Calculations on Mo₈Sc₃N₁₆ (101̄3) in P6₃/mmc with DFT (r2SCAN) yield a surface energy of 2.28 J/m2.
Calculations on Co₁₂Cr₂La₂Si₃ (101̄1) in R3̄m with DFT (r2SCAN) yield a surface energy of 1.30 J/m2.